[ωB97M-V//r2SCAN+rVV10] Al(NMe2)3 adsorbed on fluorinated monoclinic HfO2(-111), with 18.3 F per nm², coverage 0.76 per nm², intact (remark: not checked against measurements; counts from the monomer, though the vapour can be largely dimers; the surface is metastable, as it has a lower form; a bond of the surface opens): energy of adsorption, negative when adsorption is favorable = -2.02 eV